DFT results

- Mg impurity at the Σ7 (21-30)[0001] symmetric tilt grain boundary in hexagonal close-packed Ru, one solute per 0.61 nm² of boundary area: r2SCAN meta-GGA (remark: only its sign was checked against measurements; the host has moments that may be an artifact) free-surface minus interface segregation energy per solute atom (Rice-Wang, negative = embrittling), with the solute at its as-cleaved surface site -0.34 eV, change in work of separation per unit area (solute left in its as-cleaved position) -0.09 J/m^2
- Ti at the Σ13 (431)[-111] symmetric tilt grain boundary in fcc Cu, one solute atom per 0.98 nm²: RPBE (remark: only its sign in r2SCAN was checked against measurements) Rice-Wang change in cleavage work per impurity atom (negative when embrittling), impurity at its minimum-energy site on either cleaved surface 0.16 eV
- Cl at the Σ11 (332)[1-10] STGB in bcc Mo, one solute per 0.93 nm² of boundary area: r2SCAN meta-GGA (remark: only its sign was checked against measurements) Rice-Wang change in cleavage work per impurity atom (negative when embrittling), impurity at its minimum-energy site on either cleaved surface -4.77 eV, change in ideal work of separation per area, solute in its most stable free-surface site on either side -0.82 J/m^2